{"compound": "Ca₃Ti₂O₇ member of the Ruddlesden-Popper homologous series", "system": "(001) film at 0% biaxial strain, space group Cmc21, the ideal Ruddlesden-Popper cell's axes a ≤ b", "method": "DFT (LDA)", "remark": "the same calculation in PBEsol on the r2SCAN+rVV10 structure missed its lab check", "clamped-ion permittivity ε∞,a": 5.55, "high-frequency dielectric constant along b": 5.55, "cc component of the high-frequency dielectric tensor ε∞": 5.27}